Compound, Functional, Remark, Result
SrTiN2(001) with a MgO(100) overlayer, r²SCAN+rVV10, -, ideal work of separation (W_sep) 0.605 J/m2; minimum atom–atom distance between film and substrate 2.47 Å; interfacial dipole shift 0.806 eV
Ag(100) contact to IrP3(100), r²SCAN+rVV10 with HSE06 band edges, this method failed a lab check: a barrier's change between two metals on one substrate, n-SBH 0.899 eV; p-SBH -0.204 eV
"junction between Ge and Si0.875Sn0.125, strained to Ge (110)", HSE06 + spin-orbit coupling, -, CBO (Si0.875Sn0.125 relative to Ge) -0.307 eV; VBO (Ge relative to Si0.875Sn0.125) 0.408 eV; computed Eg(Ge) 0.716 eV; computed Eg(Si0.875Sn0.125) 0.817 eV
"V2AlC(0001) with a Ba3SnO(110) overlayer, fit 2", r²SCAN+rVV10, -, ideal work of separation (W_sep) 1.33 J/m2; minimum atom–atom distance between film and substrate 2.69 Å; contact potential difference V_CPD -3.09 eV
Fddd Ag2SO4(001) on Cmc21 Si2N2O(010), r²SCAN+rVV10 with HSE06 band edges, -, VBO (Ag2SO4 relative to Si2N2O) 0.371 eV; CBO (Ag2SO4 relative to Si2N2O) -3.12 eV
"NaCl(100)/PtS(110) heterostructure, fit 2", r²SCAN+rVV10 with HSE06 band edges, -, VBO (NaCl relative to PtS) -2.51 eV; CBO (NaCl relative to PtS) 2.61 eV
Mg2SiO4(010) with an Al(111) overlayer, r²SCAN+rVV10, this method failed a lab check: work of separation, ideal work of separation (W_sep) 1.13 J/m2
CaTiO3(100) with a Ti(0001) overlayer, r²SCAN+rVV10, this method failed a lab check: work of separation, ideal work of separation (W_sep) 2.92 J/m2
CeO2(110) with a ScF3(110) overlayer, r²SCAN+rVV10, -, ideal work of separation (W_sep) 2.06 J/m2; minimum atom–atom distance between film and substrate 2.09 Å; interfacial dipole shift 3.88 eV
PdCoO2 contact to GaAs(100), r²SCAN with HSE06 band edges, this method failed a lab check: a barrier's change between two contacts on one III–V crystal; this method failed a lab check: a barrier's change between two nitrides or other such compounds on Si or Ge, n-SBH 0.398 eV; p-SBH 0.827 eV
Sr3GaN3(0001) with an YOF(0001) overlayer, r²SCAN+rVV10, -, ideal work of separation (W_sep) 0.599 J/m2; minimum atom–atom distance between film and substrate 2.51 Å; interfacial dipole shift 0.115 eV
Pt(001) on ScPO4(100) (zircon structure), r²SCAN+rVV10, -, separation between the metal and substrate slabs 2.01 Å